Simulation summary

Task: estimate the RPBE result for Rh-covered Ir(111) strained by +2% at a temperature of 100 °C and a pressure of 100 Pa (remark: counted from water less hydrogen).
Answer: energy of adsorbed O 0.62 eV

Q: What does our DFT code (PBE) give for Cu3Ga/Ir(111) under −1% strain at 150 °C and 10000 Pa (remark: counted from water less hydrogen)?
A: The energy of adsorbed O is 0.69 eV.

Q: What does RPBE give for Pt/Ir/Au(111) (ε = +1.7%, T = 70 °C, p = 100 Pa) (remark: counted from water less hydrogen)?
A: The energy of adsorbed O is 1.09 eV.

Q: What does our DFT code (PBE) give for Os/Ru(0001) at +1.5% strain, 275 °C, 10000 Pa (remark: counted from water less hydrogen)?
A: The energy of adsorbed O is -0.23 eV.

Q: What does our DFT code (PBE) give for platinum on the (111) face of iridium (temperature 250 °C, pressure 10000 Pa) (remark: counted from water less hydrogen)?
A: The energy of adsorbed O is 1.79 eV.

Task: estimate the RPBE result for the copper (111) facet at a temperature of 300 °C, a pressure of 3000 Pa and a strain of +1% (remark: counted from water less hydrogen).
Answer: energy of adsorbed O 0.99 eV

Q: What does VASP (RPBE) give for Ru(0001), 200 °C, 100 Pa (remark: counted from water less hydrogen)?
A: The energy of adsorbed O is -0.21 eV.

Task: estimate the RPBE result for Os3Au/Os(0001) under −1.5% strain at 25 °C and 10000 Pa (remark: counted from water less hydrogen).
Answer: energy of adsorbed O -0.14 eV